SG4 gives tetragonal Ir1 V7 (space group I4/mmm, #139) a volume of 13.0 Å³ per atom.
DFT (PBEsol) predicts that orthorhombic Pt4 Rh3 (space group Immm, #71) (+1.2% [001] uniaxial strain) has a volume of 14.4 Å³ per atom.
PET-OMat-S (machine-learned potential) gives orthorhombic CZGeS (Cu2ZnGeS4) (space group Ama2, #40) (+1.5% (100) biaxial strain) a volume of 19.7 Å³ per atom.
DFT (r2SCAN) predicts that rhombohedral H4 Sr1 Ti1 (space group R-3m, #166) has a volume of 10.7 Å³ per atom.
DFT (r2SCAN) predicts that hexagonal Bi1 P2 Sc3 (space group P63/mmc, #194) (-1.5% [0001] uniaxial strain) has a volume of 21.1 Å³ per atom.
DFT (PBEsol) gives tetragonal Fe1 Sc5 Te4 (space group I4/m, #87) (under an applied pressure of 0.5 GPa) a volume of 23.3 Å³ per atom.
DFT (r2SCAN) gives orthorhombic Co1 Ni5 Pt6 (space group Immm, #71) a volume of 13.2 Å³ per atom.
SevenNet-0 (machine-learned potential) gives orthorhombic Ag1 F2 Na1 (space group Pmma, #51) a volume of 14.8 Å³ per atom.